DFT results

Ta(NMe2)5 adsorbed on bare monoclinic HfO2(001), coverage 0.95 per nm², intact | r2SCAN+rVV10 (remark: partly dissociated, with a bond stretched by over 18%; the clean slab may have lower forms; at best metastable, as a reacted form is lower in r2SCAN+rVV10) | shortest bond from adsorbate C to surface Hf: 2.66 Å | shortest bond from adsorbate H to surface Hf: 2.29 Å | shortest bond from adsorbate Ta to surface O: 2.18 Å | shortest bond from adsorbate N to surface Hf: 2.17 Å | largest change in Ta-N bond length on adsorption: 0.491 Å | largest change in C-N bond length on adsorption: 0.029 Å